First-principles data

We ran PBE+D3(BJ) on zirconium silicon telluride (ZrSiTe) [P4/nmm] ([110] axis strained by -3%, remaining dimensions unchanged) and found that its lowest zone-centre optic mode frequency (negative when imaginary) is 89.20 cm-1.
We ran GGA-PBEsol on KLaNBr [R3m] ((112̄0) in-plane biaxial strain of -0.8%) and found that its lowest zone-centre optic mode frequency (negative when imaginary) is 72.55 cm-1, its average high-frequency dielectric constant is 4.938 and its direction-averaged n(0) is 2.222.
We ran GGA-PBE on In₄Al₄P₄Sb₃As [R3m] ((0001) biaxial strain, ε∥ = +1%, ε⊥ = 0) and found that its lowest zone-centre optic mode frequency (negative when imaginary) is 48.51 cm-1.
When Zn₆S₃Te₂Se [P31m] is calculated with GGA-PBE, the lowest zone-centre optic mode frequency (negative when imaginary) is 54.07 cm-1.
When In₂TeSe [R3m] ((0001) in-plane biaxial strain of -1.5%) is calculated with PBE+D3(BJ), the lowest zone-centre optic mode frequency (negative when imaginary) is 35.03 cm-1.
When CuAu-ordered InGaSb₂ [P4̄m2] ([110] axis strained by +2%, remaining dimensions unchanged) is calculated with PET-OMat-S (machine-learned potential), the lowest zone-centre optic mode frequency (negative when imaginary) is 41.52 cm-1.
When Pt₃NiGe₂Si₂ [Pm] is calculated with SevenNet-0 (machine-learned potential), the lowest zone-centre optic mode frequency (negative when imaginary) is 45.00 cm-1.
When a 2D form of nickel oxide (NiO) (ε_biax = -2% in plane) is calculated with PET-OMat-S (machine-learned potential), the lowest zone-centre optic mode frequency (negative when imaginary) is 236.0 cm-1.
When AuGa2 [Fm-3m] is calculated with GGA-PBEsol, the lowest zone-centre optic mode frequency (negative when imaginary) is 145.7 cm-1.
We ran SevenNet-0 (machine-learned potential) on Zr3GeO8 [Pmm2] and found that its lowest zone-centre optic mode frequency (negative when imaginary) is 57.11 cm-1.
When W₃N₈ [Cmmm] is calculated with PET-OMAD-S (machine-learned potential), the lowest zone-centre optic mode frequency (negative when imaginary) is -238.7 cm-1.
When NaSnP [P4/nmm] is calculated with GGA-PBEsol, the lowest zone-centre optic mode frequency (negative when imaginary) is 50.45 cm-1.
When Ta₂Nb₃N₅ [R3̄m] is calculated with PET-OMat-S (machine-learned potential), the lowest zone-centre optic mode frequency (negative when imaginary) is 64.08 cm-1.
When HfTaSnO₆ [Imm2] is calculated with SevenNet-0 (machine-learned potential), the lowest zone-centre optic mode frequency (negative when imaginary) is -168.4 cm-1.
When rhombohedral BiAlO₃ is calculated with GGA-PBEsol, the lowest zone-centre optic mode frequency (negative when imaginary) is 83.72 cm-1 and the average high-frequency dielectric constant is 6.233.
We ran GGA-PBEsol on K₂HF [P4/mmm] ((110) in-plane biaxial strain of +2%) and found that its lowest zone-centre optic mode frequency (negative when imaginary) is 88.34 cm-1, its average high-frequency dielectric constant is 2.383 and its direction-averaged n(0) is 1.544.